## Al₂Ga₃N₄P in Imm2
evGW0@r2SCAN results
calculated band gap: 1.58 eV

## SrNb2O6 in C2/m
r2SCAN results
E_form: -3.16 eV per atom